Computed values

Formula & System & Functional & Remark & Decadic logarithm of the reaction probability per incident molecule at 250 °C \\
\hline
bare TiN(100) surface & reaction [C6H6N]* + NiCp2 → C5H5* + [C6H6N]Ni(C5H5) (NiCp2 = bis(cyclopentadienyl)nickel) at a full inhibitor layer of aniline (bound by aniline → C6H6N* + ½ H2; 4.5 per nm²), 1.78 nm² periodic slab, gas held at 10 Pa & transition-state theory on r²SCAN+rVV10 & not checked against measurements; a structure isn't fully relaxed; from a constrained structure, not a true saddle; with estimated vibrations & -41.6 \\